Formula & Symmetry & System & Method & Result \\
\hline
hexagonal CaCdSn & P6̄2m & free holes & HSE06 + spin-orbit coupling & 300 K Seebeck coefficient when doped to 1e+18 carriers per cubic centimeter -78 μV K⁻¹; 300 K Seebeck coefficient when doped to 1e+19 carriers per cubic centimeter -77 μV K⁻¹; 300 K Seebeck coefficient when doped to 1e+20 carriers per cubic centimeter -54 μV K⁻¹; 300 K Seebeck coefficient when doped to 1e+21 carriers per cubic centimeter 18 μV K⁻¹ \\
ZnTa2O6 & Imm2 & electrons & r²SCAN + spin-orbit coupling & 300 K Seebeck coefficient when doped to 1e+18 carriers per cubic centimeter -572 μV K⁻¹; 300 K Seebeck coefficient when doped to 1e+19 carriers per cubic centimeter -380 μV K⁻¹; 300 K Seebeck coefficient when doped to 1e+20 carriers per cubic centimeter -220 μV K⁻¹; 300 K Seebeck coefficient when doped to 1e+21 carriers per cubic centimeter -72 μV K⁻¹ \\
hexagonal CaAl₂O₄ & P6₃ & conduction electrons & r²SCAN + spin-orbit coupling & 300 K Seebeck coefficient when doped to 1e+18 carriers per cubic centimeter -390 μV K⁻¹; 300 K Seebeck coefficient when doped to 1e+19 carriers per cubic centimeter -201 μV K⁻¹; 300 K Seebeck coefficient when doped to 1e+20 carriers per cubic centimeter -61 μV K⁻¹ \\
monoclinic Ga₂O₃ & - & free holes & HSE06 + spin-orbit coupling & 300 K Seebeck coefficient when doped to 1e+18 carriers per cubic centimeter 752 μV K⁻¹; 300 K Seebeck coefficient when doped to 1e+19 carriers per cubic centimeter 554 μV K⁻¹; 300 K Seebeck coefficient when doped to 1e+20 carriers per cubic centimeter 356 μV K⁻¹; 300 K Seebeck coefficient when doped to 1e+21 carriers per cubic centimeter 164 μV K⁻¹ \\